Relaxed structures from a DFT study of interstitial H at the 1/2⟨111⟩ 71° mixed dislocation in Ta (Im-3m)

They can include metastable forms and reference structures, such as a clean host or a free molecule. Learned potentials proposed many of the starting structures, and made any amorphous part.

The defect in the dipole's cell (HTa414), relaxed in PBEsol with the first 216 atoms held:
415
Lattice="30.8487 0 -0.4737 1.2608 27.9065 0.4453 0 0 8.5265" pbc="T T T"
Ta 18.21 3.347 -0.18
Ta 30.353 10.195 -0.191
Ta 22.396 5.496 -0.124
Ta 30.56 5.538 -0.113
Ta 26.447 7.771 -0.126
Ta 18.468 7.927 -0.065
Ta 22.48 10.155 -0.084
Ta 14.782 10.532 0.032
Ta 18.66 12.712 -0.027
Ta 14.874 15.332 0.028
Ta 7.152 10.682 0.148
Ta 10.999 13.112 0.087
Ta 7.092 15.407 0.147
Ta 3.541 8.005 0.234
Ta 10.897 8.396 0.165
Ta 3.28 12.8 0.208
Ta 4.018 3.467 0.433
Ta 8.194 5.916 0.442
Ta 8.321 1.388 0.553
Ta 12.544 3.618 0.685
Ta 16.938 5.655 0.817
Ta 29.119 7.811 0.797
Ta 25.105 10.104 0.831
Ta 21.11 7.844 0.857
Ta 17.312 10.373 0.935
Ta 17.432 15.199 0.94
Ta 13.34 8.198 1.018
Ta 13.573 13.009 0.996
Ta 13.613 17.757 0.997
Ta 9.647 20.142 1.04
Ta 13.698 22.417 1.038
Ta 9.606 24.735 1.019
Ta 6.077 8.172 1.098
Ta 9.707 10.812 1.052
Ta 5.829 12.969 1.112
Ta 9.69 15.467 1.05
Ta 13.751 26.983 1.077
Ta 2.086 10.318 1.183
Ta 2.459 5.63 1.303
Ta 6.875 3.611 1.431
Ta 11.108 1.388 1.567
Ta 15.388 3.482 1.689
Ta 11.217 5.923 1.664
Ta 27.736 10.117 1.745
Ta 19.676 5.563 1.765
Ta 23.771 7.785 1.788
Ta 19.88 10.25 1.843
Ta 15.867 8.04 1.885
Ta 8.526 8.387 1.937
Ta 16.119 12.861 1.906
Ta 16.213 17.662 1.913
Ta 8.203 26.988 1.936
Ta 12.26 10.707 1.957
Ta 8.401 13.1 2.016
Ta 12.291 15.434 1.957
Ta 8.356 17.796 2.011
Ta 12.322 20.127 1.968
Ta 8.263 22.433 1.974
Ta 12.353 24.729 1.994
Ta 4.626 10.489 2.079
Ta 0.925 7.888 2.187
Ta 5.258 5.752 2.266
Ta 5.515 1.293 2.397
Ta 9.711 3.66 2.478
Ta 13.907 1.295 2.568
Ta 18.21 3.347 2.662
Ta 22.396 5.496 2.718
Ta 30.56 5.538 2.73
Ta 14.147 5.773 2.69
Ta 26.447 7.771 2.716
Ta 30.353 10.195 2.651
Ta 18.468 7.927 2.778
Ta 22.48 10.155 2.758
Ta 18.66 12.712 2.816
Ta 14.782 10.532 2.874
Ta 10.998 13.112 2.929
Ta 14.874 15.332 2.871
Ta 10.988 17.809 2.925
Ta 14.983 20.069 2.899
Ta 10.982 22.448 2.926
Ta 10.978 27.022 2.926
Ta 10.897 8.396 3.007
Ta 7.152 10.682 2.99
Ta 7.092 15.407 2.989
Ta 6.974 20.103 2.959
Ta 15.106 24.668 2.965
Ta 3.541 8.005 3.076
Ta 3.28 12.8 3.051
Ta 4.018 3.467 3.275
Ta 8.194 5.916 3.284
Ta 8.321 1.388 3.396
Ta 12.544 3.618 3.527
Ta 29.119 7.81 3.639
Ta 16.938 5.655 3.659
Ta 21.11 7.844 3.699
Ta 25.105 10.104 3.673
Ta 17.312 10.373 3.777
Ta 13.573 13.009 3.838
Ta 17.432 15.2 3.783
Ta 13.613 17.757 3.839
Ta 6.078 8.172 3.94
Ta 13.341 8.199 3.86
Ta 9.707 10.812 3.894
Ta 9.69 15.466 3.893
Ta 9.647 20.142 3.882
Ta 13.698 22.417 3.88
Ta 9.606 24.735 3.861
Ta 13.751 26.983 3.919
Ta 2.086 10.318 4.026
Ta 5.829 12.969 3.954
Ta 2.459 5.63 4.145
Ta 6.875 3.611 4.273
Ta 11.108 1.388 4.409
Ta 15.388 3.482 4.531
Ta 11.216 5.923 4.506
Ta 19.676 5.563 4.607
Ta 23.771 7.785 4.63
Ta 27.736 10.117 4.587
Ta 15.867 8.04 4.727
Ta 19.88 10.25 4.685
Ta 16.119 12.861 4.748
Ta 8.527 8.387 4.779
Ta 12.26 10.707 4.799
Ta 12.291 15.434 4.799
Ta 16.213 17.662 4.755
Ta 12.322 20.127 4.81
Ta 8.263 22.433 4.816
Ta 12.353 24.729 4.836
Ta 8.203 26.988 4.778
Ta 4.626 10.489 4.921
Ta 8.401 13.1 4.858
Ta 8.356 17.796 4.853
Ta 0.925 7.888 5.029
Ta 5.258 5.752 5.108
Ta 5.515 1.293 5.239
Ta 9.711 3.66 5.32
Ta 13.907 1.295 5.41
Ta 18.21 3.347 5.504
Ta 14.147 5.773 5.532
Ta 30.353 10.195 5.493
Ta 22.396 5.496 5.561
Ta 30.56 5.538 5.572
Ta 26.447 7.771 5.558
Ta 18.468 7.927 5.62
Ta 22.48 10.155 5.601
Ta 14.782 10.532 5.716
Ta 18.66 12.712 5.658
Ta 14.874 15.332 5.713
Ta 14.984 20.069 5.741
Ta 10.897 8.396 5.849
Ta 7.152 10.682 5.833
Ta 10.999 13.113 5.771
Ta 7.092 15.407 5.831
Ta 10.988 17.809 5.767
Ta 6.974 20.103 5.801
Ta 10.982 22.448 5.768
Ta 15.106 24.668 5.807
Ta 10.978 27.022 5.768
Ta 3.541 8.005 5.918
Ta 3.28 12.8 5.893
Ta 4.018 3.467 6.117
Ta 8.194 5.916 6.127
Ta 8.321 1.388 6.238
Ta 12.544 3.618 6.369
Ta 16.938 5.655 6.501
Ta 21.11 7.843 6.541
Ta 29.119 7.811 6.482
Ta 25.105 10.104 6.515
Ta 17.312 10.373 6.619
Ta 17.432 15.199 6.625
Ta 13.341 8.198 6.702
Ta 9.707 10.812 6.736
Ta 13.573 13.009 6.68
Ta 9.69 15.467 6.735
Ta 13.613 17.757 6.681
Ta 9.647 20.142 6.724
Ta 13.698 22.417 6.722
Ta 9.606 24.735 6.703
Ta 6.077 8.172 6.782
Ta 5.829 12.969 6.796
Ta 13.751 26.983 6.761
Ta 2.086 10.318 6.868
Ta 2.459 5.63 6.987
Ta 6.875 3.611 7.115
Ta 11.108 1.388 7.251
Ta 11.217 5.923 7.347
Ta 15.388 3.482 7.373
Ta 19.676 5.563 7.45
Ta 27.736 10.117 7.43
Ta 23.771 7.785 7.473
Ta 19.88 10.25 7.527
Ta 15.867 8.04 7.57
Ta 8.527 8.387 7.621
Ta 12.26 10.707 7.641
Ta 16.119 12.861 7.591
Ta 12.291 15.434 7.642
Ta 16.213 17.662 7.598
Ta 8.203 26.988 7.62
Ta 8.401 13.1 7.7
Ta 8.356 17.796 7.695
Ta 12.322 20.127 7.653
Ta 8.263 22.433 7.659
Ta 12.353 24.729 7.678
Ta 4.626 10.49 7.763
Ta 0.925 7.888 7.871
Ta 5.258 5.752 7.95
Ta 5.515 1.293 8.081
Ta 9.712 3.66 8.162
Ta 13.907 1.295 8.252
Ta 14.147 5.772 8.374
Ta 10.988 17.809 8.61
Ta 6.974 20.103 8.643
Ta 14.983 20.069 8.584
Ta 10.982 22.448 8.611
Ta 15.106 24.668 8.65
Ta 10.978 27.022 8.611
Ta 22.343 0.93 -0.161
Ta 30.264 14.942 -0.202
Ta 26.488 3.179 -0.103
Ta 26.402 12.445 -0.137
Ta 22.518 14.902 -0.082
Ta 30.692 1.022 -0.036
Ta 19.148 22.259 0.097
Ta 23.545 24.295 0.228
Ta 19.359 26.754 0.205
Ta 27.774 26.529 0.367
Ta 27.969 21.978 0.455
Ta 16.73 1.163 0.711
Ta 25.196 19.505 0.748
Ta 25.116 0.894 0.832
Ta 20.987 3.245 0.792
Ta 25.112 5.465 0.831
Ta 29.001 12.504 0.765
Ta 25.093 14.796 0.827
Ta 28.944 17.222 0.759
Ta 29.245 3.231 0.865
Ta 21.218 12.58 0.885
Ta 21.31 17.38 0.884
Ta 17.622 19.984 0.979
Ta 5.536 22.375 1.027
Ta 1.237 24.45 0.957
Ta 5.405 26.894 0.952
Ta 5.74 17.718 1.104
Ta 1.705 19.91 1.149
Ta 21.912 22.141 1.063
Ta 17.88 24.568 1.095
Ta 1.964 15.114 1.177
Ta 22.184 26.619 1.19
Ta 26.375 24.27 1.275
Ta 2.678 1.159 1.415
Ta 30.585 26.623 1.364
Ta 30.855 22.166 1.491
Ta 19.55 1.028 1.692
Ta 27.692 14.807 1.738
Ta 31.467 17.426 1.673
Ta 27.89 0.925 1.824
Ta 23.74 3.183 1.763
Ta 27.831 5.48 1.782
Ta 23.801 12.477 1.8
Ta 23.831 17.202 1.801
Ta 27.566 19.497 1.818
Ta 19.972 15.05 1.851
Ta 20.221 19.872 1.875
H 26.693 22.421 1.885
Ta 4.066 24.586 1.925
Ta 4.32 20.024 2.041
Ta 16.415 22.349 1.991
Ta 0.729 12.635 2.146
Ta 4.515 15.277 2.081
Ta 24.75 21.974 2.087
Ta 20.696 24.436 2.069
Ta 16.541 26.886 2.066
Ta 24.982 26.53 2.189
Ta 1.184 3.331 2.306
Ta 29.239 24.315 2.338
Ta 30.265 14.942 2.641
Ta 30.011 19.748 2.645
Ta 22.342 0.929 2.681
Ta 26.487 3.178 2.738
Ta 26.402 12.445 2.705
Ta 26.385 17.09 2.704
Ta 22.747 19.71 2.745
Ta 30.692 1.023 2.807
Ta 22.518 14.903 2.761
Ta 18.78 17.539 2.823
Ta 2.573 26.761 2.817
Ta 2.792 22.286 2.926
Ta 19.148 22.258 2.941
Ta 6.85 24.683 2.893
Ta 3.157 17.596 3.043
Ta 19.359 26.753 3.047
Ta 23.542 24.296 3.077
Ta 27.769 26.522 3.209
Ta 27.975 21.992 3.354
Ta 16.73 1.163 3.553
Ta 20.987 3.244 3.634
Ta 29.001 12.505 3.608
Ta 28.942 17.227 3.601
Ta 25.195 19.517 3.589
Ta 25.115 0.89 3.674
Ta 29.245 3.231 3.707
Ta 25.111 5.465 3.673
Ta 21.218 12.58 3.727
Ta 25.092 14.797 3.67
Ta 21.31 17.379 3.727
Ta 17.623 19.985 3.822
Ta 1.236 24.455 3.8
Ta 5.405 26.894 3.794
Ta 5.739 17.719 3.946
Ta 21.935 22.139 3.907
Ta 5.536 22.375 3.869
Ta 17.879 24.567 3.937
Ta 1.964 15.115 4.019
Ta 1.702 19.91 3.99
Ta 22.184 26.617 4.032
Ta 26.381 24.26 4.148
Ta 30.58 26.624 4.207
Ta 2.678 1.158 4.258
Ta 30.854 22.167 4.338
Ta 19.55 1.028 4.534
Ta 31.466 17.426 4.515
Ta 23.74 3.183 4.605
Ta 27.83 5.48 4.624
Ta 23.801 12.477 4.642
Ta 27.691 14.808 4.581
Ta 23.831 17.204 4.645
Ta 27.89 0.926 4.665
Ta 19.973 15.05 4.692
Ta 27.563 19.517 4.659
Ta 20.224 19.872 4.718
Ta 16.416 22.349 4.834
Ta 4.065 24.586 4.768
Ta 4.515 15.278 4.923
Ta 4.318 20.025 4.883
Ta 24.877 21.989 4.943
Ta 20.699 24.432 4.911
Ta 16.541 26.886 4.908
Ta 0.729 12.636 4.989
Ta 24.984 26.523 5.036
Ta 1.184 3.331 5.148
Ta 29.223 24.303 5.175
Ta 22.342 0.931 5.523
Ta 26.402 12.445 5.547
Ta 30.264 14.944 5.482
Ta 26.386 17.092 5.544
Ta 30.009 19.75 5.486
Ta 30.691 1.021 5.649
Ta 26.487 3.178 5.58
Ta 22.519 14.904 5.603
Ta 22.753 19.717 5.589
Ta 18.78 17.539 5.665
Ta 6.849 24.683 5.735
Ta 2.572 26.76 5.659
Ta 2.792 22.285 5.769
Ta 19.151 22.258 5.781
Ta 3.156 17.596 5.886
Ta 23.547 24.292 5.917
Ta 19.361 26.752 5.889
Ta 27.772 26.524 6.052
Ta 27.907 21.993 6.161
Ta 16.73 1.162 6.395
Ta 29.001 12.505 6.45
Ta 28.943 17.226 6.443
Ta 25.199 19.509 6.432
Ta 25.116 0.889 6.517
Ta 20.987 3.245 6.476
Ta 29.246 3.23 6.549
Ta 25.112 5.465 6.515
Ta 25.093 14.797 6.511
Ta 21.218 12.58 6.57
Ta 21.311 17.381 6.569
Ta 1.234 24.45 6.641
Ta 5.404 26.894 6.636
Ta 17.624 19.985 6.664
Ta 21.935 22.144 6.748
Ta 5.536 22.375 6.711
Ta 5.739 17.718 6.788
Ta 1.702 19.911 6.832
Ta 17.88 24.567 6.778
Ta 1.964 15.115 6.861
Ta 22.188 26.619 6.875
Ta 26.378 24.247 6.971
Ta 30.579 26.619 7.048
Ta 2.678 1.158 7.1
Ta 30.845 22.165 7.178
Ta 19.55 1.029 7.376
Ta 23.74 3.183 7.448
Ta 27.691 14.808 7.423
Ta 31.466 17.426 7.357
Ta 27.891 0.925 7.507
Ta 27.831 5.48 7.467
Ta 23.801 12.478 7.484
Ta 19.973 15.051 7.535
Ta 23.829 17.204 7.485
Ta 27.567 19.513 7.502
Ta 20.226 19.873 7.56
Ta 4.066 24.586 7.61
Ta 4.319 20.025 7.725
Ta 16.415 22.349 7.676
Ta 16.541 26.886 7.75
Ta 0.729 12.635 7.831
Ta 4.515 15.278 7.765
Ta 24.843 21.98 7.761
Ta 20.701 24.436 7.752
Ta 24.989 26.523 7.88
Ta 1.184 3.33 7.99
Ta 29.227 24.299 8.014
Ta 30.018 19.743 8.328
Ta 26.385 17.091 8.389
Ta 22.754 19.719 8.433
Ta 18.78 17.539 8.507
Ta 2.571 26.759 8.501
Ta 2.793 22.285 8.611
Ta 6.85 24.683 8.577
Ta 3.157 17.596 8.728

The defect in the dipole's cell (HTa414), relaxed in PBEsol with the first 225 atoms held:
415
Lattice="30.8487 0 -0.4737 1.2608 27.9065 0.4453 0 0 8.5265" pbc="T T T"
Ta 30.353 10.195 -0.191
Ta 22.396 5.496 -0.124
Ta 30.56 5.538 -0.113
Ta 26.447 7.771 -0.126
Ta 18.468 7.927 -0.065
Ta 22.48 10.155 -0.084
Ta 30.692 1.021 -0.037
Ta 14.782 10.532 0.032
Ta 7.152 10.682 0.148
Ta 10.999 13.112 0.087
Ta 7.092 15.407 0.147
Ta 3.541 8.005 0.234
Ta 10.897 8.396 0.165
Ta 3.28 12.8 0.208
Ta 4.018 3.467 0.433
Ta 8.194 5.916 0.442
Ta 8.321 1.388 0.553
Ta 12.544 3.618 0.685
Ta 25.112 5.465 0.83
Ta 16.938 5.655 0.817
Ta 29.119 7.811 0.797
Ta 25.105 10.104 0.831
Ta 29.246 3.231 0.864
Ta 21.11 7.844 0.857
Ta 17.312 10.373 0.935
Ta 13.34 8.198 1.018
Ta 13.573 13.009 0.996
Ta 9.647 20.142 1.04
Ta 5.534 22.376 1.026
Ta 9.606 24.735 1.019
Ta 5.402 26.893 0.951
Ta 6.077 8.172 1.098
Ta 9.707 10.812 1.052
Ta 5.829 12.969 1.112
Ta 9.69 15.467 1.05
Ta 5.74 17.719 1.105
Ta 2.086 10.318 1.183
Ta 1.963 15.114 1.179
Ta 2.459 5.63 1.303
Ta 2.677 1.157 1.415
Ta 6.875 3.611 1.431
Ta 11.108 1.388 1.567
Ta 15.388 3.482 1.689
Ta 11.217 5.923 1.664
Ta 27.736 10.117 1.745
Ta 27.831 5.48 1.782
Ta 19.676 5.563 1.765
Ta 23.771 7.785 1.788
Ta 19.88 10.25 1.843
Ta 15.867 8.04 1.885
Ta 8.526 8.387 1.937
Ta 4.061 24.584 1.924
Ta 8.203 26.988 1.936
Ta 12.26 10.707 1.957
Ta 8.401 13.1 2.016
Ta 12.291 15.434 1.957
Ta 8.356 17.796 2.011
Ta 4.319 20.026 2.043
Ta 8.263 22.433 1.974
Ta 4.626 10.489 2.079
Ta 0.728 12.636 2.148
Ta 4.515 15.278 2.082
Ta 0.925 7.888 2.187
Ta 1.184 3.33 2.306
Ta 5.258 5.752 2.266
Ta 5.515 1.293 2.397
Ta 9.711 3.66 2.478
Ta 22.396 5.496 2.718
Ta 30.56 5.538 2.73
Ta 14.147 5.773 2.69
Ta 26.447 7.771 2.716
Ta 30.353 10.195 2.651
Ta 30.692 1.021 2.806
Ta 18.468 7.927 2.778
Ta 22.48 10.155 2.758
Ta 2.568 26.757 2.815
Ta 14.782 10.532 2.874
Ta 10.998 13.112 2.929
Ta 10.988 17.809 2.925
Ta 10.982 22.448 2.926
Ta 6.848 24.683 2.892
Ta 10.978 27.022 2.926
Ta 10.897 8.396 3.007
Ta 7.152 10.682 2.99
Ta 7.092 15.407 2.989
Ta 3.157 17.596 3.046
Ta 6.974 20.103 2.959
Ta 3.541 8.005 3.076
Ta 3.28 12.8 3.051
Ta 4.018 3.467 3.275
Ta 8.194 5.916 3.284
Ta 8.321 1.388 3.396
Ta 12.544 3.618 3.527
Ta 29.119 7.81 3.639
Ta 29.246 3.231 3.706
Ta 25.112 5.465 3.672
Ta 16.938 5.655 3.659
Ta 21.11 7.844 3.699
Ta 25.105 10.104 3.673
Ta 17.312 10.373 3.777
Ta 13.573 13.009 3.838
Ta 5.402 26.893 3.793
Ta 6.078 8.172 3.94
Ta 13.341 8.199 3.86
Ta 9.707 10.812 3.894
Ta 9.69 15.466 3.893
Ta 5.74 17.719 3.947
Ta 9.647 20.142 3.882
Ta 5.534 22.376 3.869
Ta 9.606 24.735 3.861
Ta 2.086 10.318 4.026
Ta 5.829 12.969 3.954
Ta 1.963 15.114 4.021
Ta 2.459 5.63 4.145
Ta 2.677 1.157 4.257
Ta 6.875 3.611 4.273
Ta 11.108 1.388 4.409
Ta 15.388 3.482 4.531
Ta 11.216 5.923 4.506
Ta 27.831 5.48 4.624
Ta 19.676 5.563 4.607
Ta 23.771 7.785 4.63
Ta 27.736 10.117 4.587
Ta 15.867 8.04 4.727
Ta 19.88 10.25 4.685
Ta 8.527 8.387 4.779
Ta 12.26 10.707 4.799
Ta 12.291 15.434 4.799
Ta 8.263 22.433 4.816
Ta 4.061 24.584 4.767
Ta 8.203 26.988 4.778
Ta 4.626 10.489 4.921
Ta 8.401 13.1 4.858
Ta 4.515 15.278 4.924
Ta 8.356 17.796 4.853
Ta 4.319 20.026 4.885
Ta 0.925 7.888 5.029
Ta 0.728 12.636 4.99
Ta 1.184 3.33 5.148
Ta 5.258 5.752 5.108
Ta 5.515 1.293 5.239
Ta 9.711 3.66 5.32
Ta 14.147 5.773 5.532
Ta 30.353 10.195 5.493
Ta 30.692 1.021 5.648
Ta 22.396 5.496 5.561
Ta 30.56 5.538 5.572
Ta 26.447 7.771 5.558
Ta 18.468 7.927 5.62
Ta 22.48 10.155 5.601
Ta 14.782 10.532 5.716
Ta 6.848 24.683 5.734
Ta 2.568 26.757 5.657
Ta 10.897 8.396 5.849
Ta 7.152 10.682 5.833
Ta 10.999 13.113 5.771
Ta 7.092 15.407 5.831
Ta 10.988 17.809 5.767
Ta 6.974 20.103 5.801
Ta 10.982 22.448 5.768
Ta 10.978 27.022 5.768
Ta 3.541 8.005 5.918
Ta 3.28 12.8 5.893
Ta 3.157 17.596 5.889
Ta 4.018 3.467 6.117
Ta 8.194 5.916 6.127
Ta 8.321 1.388 6.238
Ta 12.544 3.618 6.369
Ta 29.246 3.231 6.548
Ta 25.112 5.465 6.514
Ta 16.938 5.655 6.501
Ta 21.11 7.843 6.541
Ta 29.119 7.811 6.482
Ta 25.105 10.104 6.515
Ta 17.312 10.373 6.619
Ta 5.402 26.893 6.635
Ta 13.341 8.198 6.702
Ta 9.707 10.812 6.736
Ta 13.573 13.009 6.68
Ta 9.69 15.467 6.735
Ta 9.647 20.142 6.724
Ta 5.534 22.376 6.711
Ta 9.606 24.735 6.703
Ta 6.077 8.172 6.782
Ta 5.829 12.969 6.796
Ta 5.74 17.719 6.789
Ta 2.086 10.318 6.868
Ta 1.963 15.114 6.864
Ta 2.459 5.63 6.987
Ta 2.677 1.157 7.099
Ta 6.875 3.611 7.115
Ta 11.108 1.388 7.251
Ta 11.217 5.923 7.347
Ta 15.388 3.482 7.373
Ta 19.676 5.563 7.45
Ta 27.736 10.117 7.43
Ta 27.831 5.48 7.467
Ta 23.771 7.785 7.473
Ta 19.88 10.25 7.527
Ta 15.867 8.04 7.57
Ta 8.527 8.387 7.621
Ta 12.26 10.707 7.641
Ta 12.291 15.434 7.642
Ta 4.061 24.584 7.609
Ta 8.203 26.988 7.62
Ta 8.401 13.1 7.7
Ta 8.356 17.796 7.695
Ta 4.319 20.026 7.727
Ta 8.263 22.433 7.659
Ta 4.626 10.49 7.763
Ta 0.728 12.636 7.832
Ta 4.515 15.278 7.767
Ta 0.925 7.888 7.871
Ta 1.184 3.33 7.99
Ta 5.258 5.752 7.95
Ta 5.515 1.293 8.081
Ta 9.712 3.66 8.162
Ta 14.147 5.772 8.374
Ta 2.568 26.757 8.5
Ta 10.988 17.809 8.61
Ta 6.974 20.103 8.643
Ta 10.982 22.448 8.611
Ta 6.848 24.683 8.577
Ta 10.978 27.022 8.611
Ta 3.157 17.596 8.731
Ta 22.344 0.935 -0.161
Ta 18.209 3.348 -0.179
Ta 30.264 14.945 -0.198
Ta 26.488 3.179 -0.104
Ta 26.403 12.445 -0.137
Ta 22.517 14.893 -0.083
Ta 18.658 12.711 -0.026
Ta 14.873 15.332 0.029
Ta 19.15 22.257 0.095
Ta 23.553 24.32 0.242
Ta 19.363 26.751 0.202
Ta 27.775 26.528 0.366
Ta 27.909 22.001 0.479
Ta 16.731 1.162 0.71
Ta 25.117 0.894 0.832
Ta 20.988 3.246 0.792
Ta 29.001 12.506 0.767
Ta 25.095 14.796 0.828
Ta 28.942 17.232 0.765
Ta 25.198 19.501 0.755
Ta 21.217 12.576 0.885
Ta 17.43 15.199 0.939
Ta 21.304 17.359 0.882
Ta 13.612 17.757 0.997
Ta 17.624 19.986 0.977
Ta 13.697 22.416 1.037
Ta 1.228 24.448 0.957
Ta 21.919 22.155 1.103
Ta 17.88 24.567 1.091
Ta 13.75 26.983 1.077
Ta 1.702 19.909 1.154
Ta 22.191 26.623 1.186
Ta 26.386 24.256 1.289
Ta 30.58 26.622 1.362
Ta 30.837 22.162 1.491
Ta 19.552 1.03 1.691
Ta 27.693 14.812 1.74
Ta 31.466 17.425 1.677
Ta 27.891 0.926 1.822
Ta 23.741 3.185 1.763
Ta 23.802 12.476 1.798
Ta 19.971 15.047 1.85
Ta 23.83 17.194 1.796
Ta 27.567 19.526 1.824
Ta 16.118 12.862 1.907
Ta 16.212 17.662 1.913
Ta 20.224 19.87 1.869
Ta 12.321 20.127 1.968
Ta 16.416 22.35 1.989
Ta 12.353 24.729 1.994
Ta 24.902 21.99 2.118
Ta 20.695 24.445 2.075
Ta 16.541 26.886 2.064
Ta 24.985 26.527 2.193
Ta 29.221 24.305 2.33
Ta 13.906 1.296 2.568
Ta 30.264 14.945 2.644
Ta 22.344 0.933 2.682
Ta 26.488 3.179 2.738
Ta 18.21 3.348 2.663
Ta 26.403 12.446 2.705
Ta 26.387 17.098 2.702
Ta 22.754 19.7 2.734
Ta 30.016 19.743 2.658
Ta 18.658 12.712 2.816
Ta 22.519 14.896 2.759
Ta 18.78 17.542 2.819
Ta 14.873 15.332 2.871
Ta 14.982 20.069 2.898
Ta 2.787 22.284 2.928
Ta 19.154 22.259 2.932
Ta 15.104 24.669 2.964
Ta 19.36 26.757 3.047
Ta 23.546 24.296 3.076
Ta 27.772 26.525 3.207
Ta 27.903 21.999 3.321
Ta 16.73 1.163 3.553
Ta 20.988 3.246 3.634
Ta 29.001 12.506 3.609
Ta 28.941 17.232 3.608
Ta 25.194 19.512 3.593
Ta 25.116 0.892 3.674
Ta 21.217 12.578 3.727
Ta 25.095 14.796 3.669
Ta 21.309 17.372 3.723
Ta 17.431 15.199 3.781
Ta 13.612 17.757 3.839
Ta 17.625 19.985 3.82
Ta 1.228 24.447 3.799
Ta 21.937 22.141 3.905
Ta 13.697 22.416 3.879
Ta 17.881 24.568 3.934
Ta 13.749 26.984 3.919
Ta 1.704 19.909 3.997
Ta 22.19 26.622 4.03
Ta 26.381 24.251 4.128
Ta 30.58 26.621 4.203
Ta 30.837 22.162 4.335
Ta 19.551 1.029 4.534
Ta 31.466 17.425 4.519
Ta 23.741 3.184 4.606
Ta 23.802 12.477 4.64
Ta 27.693 14.813 4.582
Ta 23.833 17.196 4.639
Ta 27.891 0.926 4.664
Ta 16.118 12.861 4.748
Ta 19.97 15.048 4.691
Ta 27.563 19.528 4.665
Ta 20.226 19.871 4.711
Ta 16.211 17.662 4.754
Ta 12.321 20.127 4.81
Ta 16.414 22.35 4.831
Ta 12.353 24.729 4.836
Ta 24.878 21.985 4.947
Ta 20.7 24.439 4.909
Ta 16.54 26.887 4.907
Ta 24.987 26.525 5.035
Ta 29.222 24.304 5.172
Ta 13.906 1.296 5.41
Ta 22.344 0.931 5.523
Ta 18.21 3.348 5.505
Ta 26.403 12.446 5.547
Ta 30.264 14.945 5.486
Ta 26.389 17.097 5.544
Ta 30.015 19.742 5.5
Ta 26.488 3.179 5.58
Ta 22.517 14.896 5.6
Ta 22.75 19.696 5.569
Ta 18.658 12.712 5.658
Ta 14.873 15.332 5.712
Ta 18.778 17.537 5.661
Ta 14.982 20.068 5.74
Ta 2.786 22.284 5.77
Ta 19.142 22.259 5.771
Ta 15.105 24.669 5.807
Ta 23.546 24.301 5.918
Ta 19.36 26.756 5.889
Ta 27.775 26.528 6.048
Ta 27.912 21.999 6.164
Ta 16.73 1.162 6.395
Ta 25.191 19.501 6.43
Ta 25.116 0.893 6.516
Ta 20.987 3.246 6.476
Ta 29.001 12.506 6.451
Ta 25.094 14.796 6.511
Ta 28.941 17.233 6.45
Ta 21.217 12.577 6.569
Ta 17.429 15.198 6.623
Ta 21.309 17.369 6.567
Ta 1.23 24.447 6.641
Ta 13.612 17.757 6.681
Ta 17.624 19.981 6.663
Ta 21.901 22.148 6.7
Ta 13.697 22.416 6.721
Ta 1.703 19.909 6.839
Ta 17.882 24.569 6.776
Ta 13.749 26.983 6.761
Ta 22.188 26.62 6.873
Ta 26.396 24.26 6.97
Ta 30.581 26.622 7.046
Ta 30.84 22.163 7.177
Ta 19.551 1.031 7.376
Ta 23.741 3.185 7.448
Ta 27.693 14.813 7.424
Ta 31.466 17.425 7.361
Ta 27.892 0.927 7.506
Ta 23.802 12.476 7.483
Ta 19.969 15.047 7.532
Ta 23.832 17.183 7.482
Ta 27.556 19.531 7.506
Ta 16.117 12.861 7.591
Ta 16.211 17.662 7.597
Ta 20.221 19.866 7.552
Ta 12.321 20.127 7.652
Ta 16.417 22.349 7.675
Ta 20.709 24.434 7.747
Ta 12.352 24.729 7.678
Ta 16.54 26.886 7.749
Ta 24.975 21.987 7.792
Ta 24.983 26.528 7.878
Ta 29.226 24.307 8.014
H 23.054 21.599 8.151
Ta 13.906 1.296 8.252
Ta 30.012 19.743 8.34
Ta 26.389 17.097 8.387
Ta 22.749 19.664 8.425
Ta 18.776 17.539 8.502
Ta 14.982 20.068 8.582
Ta 2.787 22.284 8.613
Ta 15.104 24.669 8.648
